First-principles data

Compound, System, Theory, Remark, Result
amorphous SiO₂ with 4.1 OH/nm², "reaction O-H* + Hf(MeCp)2Me(OMe) → O-Hf(MeCp)2Me* + MeOH (Hf(MeCp)2Me(OMe) = methoxo(methyl)bis(methylcyclopentadienyl)hafnium) at a full inhibitor layer of bis(dimethylamino)dimethylsilane (bound by SiMe2(NMe2)2 + H* → SiC4H12N* + C2H7N; 2.1 per nm²), 1.45 nm² cell, gas at 10 Pa", transition-state theory on HSE06-D3(BJ)//r²SCAN+rVV10, not checked against measurements; one patch of a glass that a learned potential made; the slab has a lower form; with estimated vibrations, "lg(k/s⁻¹) for the reaction starting from the adsorbed state, 250 °C -7.4"
amorphous InGaZnO4 (cooled at 3 K/ps), "O atom (bonded to 2 In, 1 Ga and 1 Zn at 1.90 to 2.27 Å) (the lower in coupling of 2 such), defect-free, quenched sample 8", r²SCAN with semicore states, such values missed their lab check; a learned potential made the glass, NQCC C_Q for ¹⁷O -3.81 MHz
an intermediate of the gas-phase ligand exchange TiBr4 + AlH(CH3)2 → TiHBr3 + Al(CH3)2Br, "singlet, with both the old and the new bonds", PW6B95-D3(BJ)//ωB97X-D3(BJ), not checked against measurements, ΔH_298 with respect to the isolated reactants -89.4 kJ/mol
porous organosilica glass (SiCOH) with Me/Si = 2/3 (simulation cell: Si₂₇C₁₈O₄₅H₅₄), "reaction Si-O + H2 → Si-H + H-O of one molecule with one Si-O bond, mean over 3 typical bonds", r²SCAN on r²SCAN+rVV10 geometries, "barely checked against measurements; the glass is a bond-switching model; probably about 0.2 eV too low, to judge by coupled cluster on molecules", TS energy (relative to the isolated molecule and bare glass) 2.80 eV; ΔE‡ relative to the molecule's lowest minimum beside the bond 2.82 eV